Computed values

crystal  symmetry  case  functional  remark  result
Pt5Se9Te  Cm, No. 8  atomically thin sheet, number of layers: 2  BEEF-vdW  doubtful  electron affinity χ 5.0 eV
Cd3Mg2SeTe4  R3m, No. 160  (11-20) face, 4.5 Å thick film  MACE-MPA-0 (machine-learned potential)  -  E_surf 0.2 J/m2